Compound, Symmetry, Case, Theory, Result
ZrSiC2, "R3m, #160", -, HSE, theoretical width of the largest electronic gap close to E_F 1.735 eV; theoretical HOMO-LUMO gap 1.735 eV
TiZrS4, "P-3m1, #164", "neutral missing sulfur atom (next to 3 Zr), 24 atoms/cell", PBE+D3(BJ), average outward relaxation of the first-neighbor shell around the defect 0.035 Å; largest atomic shift in the host crystal 0.036 Å